shorted capacitor of wurtzite Al0.67Sc0.33N (0001) on Pt(111) and under Nb-ended NbN(111), 8 cation planes thick, ordered alloy with zigzag chains of the rarer cation, fcc Pt and rock-salt NbN strained to fit the film, abrupt single-domain model, polarized toward the top interface by r2SCAN+rVV10 (remark: not checked against measurements) => mean out-of-plane polar shift between the cation and anion sublattices in the bulk 0.50 angstrom
short-circuited TiN(111)/Al0.67Sc0.33N(0001)/TiN(111) capacitor with a wurtzite film and Ti-terminated electrodes, 8 cation planes thick, ordered alloy with zigzag chains of the rarer cation, rock-salt TiN strained to fit the film, abrupt single-domain model, with 1/3 N removed and 1/3 O added for each outermost cation at its top interface, polarized away from the top interface by r2SCAN+rVV10 (remark: not checked against measurements) => mean out-of-plane polar shift between the cation and anion sublattices in the bulk 0.50 angstrom
wurtzite Al0.75Y0.25N(0001) sandwiched between short-circuited Zr-terminated ZrB2(0001) electrodes, 8 cation planes thick, ordered alloy with zigzag chains of the rarer cation, AlB2-type ZrB2 strained to fit the film, abrupt single-domain model by r2SCAN+rVV10 (remark: not checked against measurements) => mean out-of-plane polar shift between the cation and anion sublattices in the bulk 0.57 angstrom
a shorted capacitor of wurtzite ZnO (0001) between Mo(110) electrodes, 8 cation planes thick, bcc Mo strained to fit the film, single domain by r2SCAN+rVV10 (remark: not checked against measurements) => mean out-of-plane polar shift between the cation and anion sublattices in the bulk 0.63 angstrom